Simulation summary

When the band of the Si-O stretch of OH bonded to Si and Y (one mode per cell) at the reacting site before the step Y-O-H* + HfCl4 → Y-O-HfCl3* + HCl (earlier: YCp3 binds at O-H and loses Cp as CpH, then H2O replaces the grafted group's Cp with OH, releasing CpH (twice)) on low-cristobalite SiO2(101) (single-silanol coverage: 4.9 nm⁻²) (1.6 nm² cell) is calculated with rev-vdW-DF2 (remark: not checked against measurements; one OH had gained or lost an atom beforehand, which the equation doesn't show), the IR band intensity per simulation cell (electric field along the surface normal) is 48 km/mol.
When the band of the wag of NH2 bonded to Hf and Si (one mode per cell) at the reacting site after the step N-H* + HfCl4 → N-HfCl3* + HCl on Si(100)-(2×1) with coadsorbed NH2 and H (one pair per dimer, all NH2 along one edge of the dimer row) (1.2 nm² cell) is calculated with r2SCAN+rVV10 (remark: not checked against measurements; the product may have lower forms), the IR band intensity per simulation cell (electric field along the surface normal) is 20 km/mol.
When the band of the O-H stretch of hydrogen-bonded OH bonded to two Al (the lower in wavenumber of 2 such; one mode per cell) at the reacting site after the step O-SiMe3* + ZnEt2 → O-ZnEt* + SiMe3Et (earlier: SiMe3(NMe2) binds at O-H and loses NMe2 as HNMe2) on hydroxyl-terminated α-Al2O3(0001) (15.3 μ-OH/nm²) (1.4 nm² cell) is calculated with GGA-PBEsol (remark: not checked against measurements; another conformer than in r2SCAN+rVV10; the product may have lower forms; rough, from few k-points), the I_IR per cell (in-plane, x + y) is 910 km/mol.
When the band of the C-H stretch of CH bonded to two C and Ru (4 modes per cell) at the reacting site after the step N-H* + Ru(EtCp)(dmpd) → N-Ru(EtCp)* + Hdmpd (dmpd = 2,4-dimethylpentadienyl) on β-Si3N4(0001) (NH2: 6.0 nm⁻², NH: 6.0 nm⁻²) (1.5 nm² cell) is calculated with GGA-PBEsol (remark: not checked against measurements; the product may have lower forms), the IR band intensity per simulation cell (electric field along the surface normal) is 2.4 km/mol.
When the band of the umbrella of CH3 bonded to N (mixed with the antisymmetric deformation of CH3 bonded to Si; 4 modes per cell) at the reacting site after the step SiMe2(NMe2)2 → SiMe2(NMe2)* + NMe2* on adsorbate-free monoclinic HfO2(-111) (1.3 nm² cell) is calculated with GGA-PBEsol (remark: not checked against measurements; the product may have lower forms; rough, from few k-points), the I_IR per cell (in-plane, x + y) is 11 km/mol.
When the band of the N-H stretch of weakly hydrogen-bonded NH bonded to three Al (one mode per cell) at the reacting site before the step N-H* + N-Hf(NH2)3* → (N)2Hf(NH2)2* + NH3 (earlier: HfCl4 binds at N-H and loses Cl as HCl, then NH3 replaces the grafted group's Cl with NH2, releasing HCl (three times)) on AlN(10-10) slab with a single H adsorbed on every top-layer N and a single NH2 on every top-layer Al (0.9 nm² cell) is calculated with r2SCAN+rVV10 (remark: not checked against measurements), the IR band intensity per simulation cell (electric field along the surface normal) is 11 km/mol.